{"compound": "gaseous SnMe3(OSiMe3)⁻", "system": "doublet, anion of: trimethyl(trimethylsiloxo)tin", "method": "ωB97X-D3(BJ)", "remark": "the ion is at best metastable", "widest angle at tin between Sn–C and Sn–O bonds [degrees]": 167}
{"compound": "gaseous SnMe3(OH)", "system": "name: hydroxotrimethyltin", "method": "ωB97X-D3(BJ)", "widest angle at tin between Sn–C and Sn–O bonds [degrees]": 108}